| Crystal | Space group | Case | Theory | Result |
|---|---|---|---|---|
| gallium nitride | - | As interstitial (As$_\text{i}$), charge state +3 | r²SCAN | distance from As to N (the nearest N) 1.79 Å; stretching force constant between As and N (the nearest N) 19.9 eV/Å²; distance from As to N (the 2nd nearest N) 2.03 Å; stretching force constant between As and N (the 2nd nearest N) 3.3 eV/Å²; distance from As to N (the 3rd nearest N) 2.18 Å; stretching force constant between As and N (the 3rd nearest N) 0.4 eV/Å² |
| beta-Si3N4 | P63/m | As on Si's site, charge -3, As relaxed off the site, like an interstitial beside a vacancy | GGA-PBEsol | distance from As to N (the nearest N among the neighbors of As and of its starting site) 1.95 Å; stretching force constant between As and N (the nearest N among the neighbors of As and of its starting site) 11.6 eV/Å²; distance from As to N (the 2nd nearest N among the neighbors of As and of its starting site) 1.97 Å; stretching force constant between As and N (the 2nd nearest N among the neighbors of As and of its starting site) 7.4 eV/Å²; distance from As to Si (the nearest Si among the neighbors of As and of its starting site) 2.46 Å; stretching force constant between As and Si (the nearest Si among the neighbors of As and of its starting site) 3.2 eV/Å² |